DFT-HSE06 gives N on B's site in BN (F-43m) (charge +1, spin 1/2, about C3v symmetry, nucleus: B with 4 N at 1.51 to 1.57 Å, 1.51 Å from the atom with the most spin, mean of 3 alike) (remark: in a test radical the isotropic part was over 25% off the all-electron value) a smallest-magnitude principal value of the ¹¹B hyperfine tensor of -11.7 MHz, a principal ¹¹B hyperfine coupling constant with the second-largest absolute value of -18.6 MHz, a ¹¹B principal hyperfine component Azz (largest in magnitude) of -20.1 MHz and a core spin-polarisation contribution to the ¹¹B Fermi contact term of 1.64 MHz.